Simulation summary

antipolar orthorhombic (Pbca) ZrO2 with Al on 12.5% of the cation sites and Mo on 6.25% of the cation sites, stress-free, one quasi-random Zr26Al4Mo2O64 cell by HSE06 on r2SCAN+rVV10 geometries (remark: not checked against measurements; the monoclinic phase is strongly distorted) -> energy relative to the monoclinic phase 120.3 meV per formula unit
barium and molybdenum co-doped ZrO2, antipolar orthorhombic phase (Pbca), at 6.25% and 6.25% of cation sites, respectively, zero stress, one Zr28Ba2Mo2O64 special quasirandom structure (SQS) by DFT (LDA) (remark: not checked against measurements; the monoclinic phase is strongly distorted) -> energy relative to the monoclinic phase 0.6 meV per formula unit